r2SCAN+rVV10 predicts that Ba5RhP in P21/m, no. 11 has a volume of 44.7 Å³/atom.
r2SCAN+U predicts that UNp2O6 in Immm, no. 71 has a volume of 13.5 Å³/atom.
r²SCAN predicts that SrCu(HF2)F4 in P-1, no. 2 has a mean Bader basin volume (Sr) of 16.7 Å³, a mean Bader basin volume (Cu) of 8.9 Å³, a mean Bader basin volume (H) of 0.8 Å³ and a mean Bader basin volume (F) of 14.1 Å³.
r²SCAN predicts that ZnGa5 in P4/mmm, no. 123 has a permittivity at 633 nm (ε1) of -62 and a permittivity at 633 nm (ε2) of 18.
r2SCAN shifted to the HSE06 gap gives RuMo2Se4 in P-1, no. 2 a refractive index at 589 nm (at 42° from c) of 3.98, a refractive index at 589 nm (at 38° from b) of 4.20 and a refractive index at 589 nm (at 20° from a) of 4.50.
r2SCAN+rVV10 gives KDyMnSe3 in Cmcm a volume of 27.1 Å³/atom.
r2SCAN+rVV10 predicts that DyAg(C2O4)(SO4)·H2O in C2/m has a volume of 11.7 Å³/atom.
r²SCAN predicts that La3Rh8Sn in R3m, no. 160 has an interband ε2 (3 eV) of 16 and an interband ε2 (5 eV) of 10.